TiCu2Se2Te (Imm2, orthorhombic), (001) plane strained biaxially by +3% by LDA (remark: doubtful: the gap is so narrow that the bands may be inverted) => harmonic average of the effective mass of holes over crystal directions 0.526 m_0
GaCsTe2 (Ama2, orthorhombic) by TASK => harmonic average of the effective mass of holes over crystal directions 1.011 m_0
CH7N7O4 (Pc, monoclinic), under biaxial strain of -3% in the (001) plane, other dimensions fixed by r2SCAN+D3(BJ) (remark: doubtful) => harmonic average of the effective mass of holes over crystal directions 3.994 m_0
LiAgPb2S3 (Cm) by r2SCAN => harmonic average of the effective mass of holes over crystal directions 0.630 m_0, Hill shear modulus 14.52 GPa, modulus of elasticity (Hill average) 37.39 GPa, Poisson's ratio from the Hill-averaged bulk and shear moduli 0.288, polycrystalline longitudinal sound velocity 2.809 km/s